compound & space group & system & theory & result \\
\hline
ZrTiSi$_{2}$ & Pmn2$_{1}$, orthorhombic & under biaxial strain of -1% in the (010) plane & PBE & longest distance from Zr to its first shell of neighbours 2.954 Å; strain normal to the (010) plane 0.875 % \\
Pb$_{2}$ZrSnO$_{6}$ & Pmm2, orthorhombic & under biaxial strain of -0.5% in the (001) plane & PBE & longest distance from Zr to its first shell of neighbours 2.290 Å; strain normal to the (001) plane 0.566 % \\
Pb$_{3}$ZrTi$_{2}$O$_{9}$ & Pmm2, orthorhombic & under biaxial strain of -4.5% in the (010) plane & PBEsol & longest distance from Zr to its first shell of neighbours 2.162 Å; strain normal to the (010) plane 3.335 % \\
zirconium diphosphide & Pnma, orthorhombic & uniaxial strain ε = +1% along [010] & PBE & longest distance from Zr to its first shell of neighbours 2.816 Å; mean transverse strain -0.213 % \\
ZrTi$_{3}$O$_{8}$ & C222, orthorhombic & - & PBE & longest distance from Zr to its first shell of neighbours 2.129 Å \\
Co4HfZrSi4 & C2/m & +1.5% biaxial strain in the (100) plane & PBE & longest distance from Zr to its first shell of neighbours 3.050 Å; strain normal to the (100) plane -1.173 % \\
Zr$_{5}$CN$_{4}$ & C2/m, monoclinic & under biaxial strain of +1.6% in the (100) plane & r2SCAN & longest distance from Zr to its first shell of neighbours 2.371 Å; strain normal to the (100) plane -0.991 % \\
HfZr$_{3}$O$_{8}$ & Pmm2, orthorhombic & under biaxial strain of +2% in the (100) plane & PBEsol & longest distance from Zr to its first shell of neighbours 2.091 Å; strain normal to the (100) plane -1.509 % \\
ZrGeSi2O8 & C2 & -1.5% biaxial strain in the (100) plane & PBEsol & longest distance from Zr to its first shell of neighbours 1.945 Å; strain normal to the (100) plane -0.244 % \\
HfZrSi$_{2}$O$_{8}$ & C222, orthorhombic & uniaxial strain ε = +1% along [100] & PBE & longest distance from Zr to its first shell of neighbours 2.183 Å; mean transverse strain -0.329 % \\
HfZrNi$_{2}$Al$_{2}$ & Amm2, orthorhombic & under biaxial strain of -1% in the (001) plane & PBEsol & longest distance from Zr to its first shell of neighbours 2.987 Å; strain normal to the (001) plane 0.844 % \\
C49 zirconium disilicide & - & - & PBE & longest distance from Zr to its first shell of neighbours 2.989 Å \\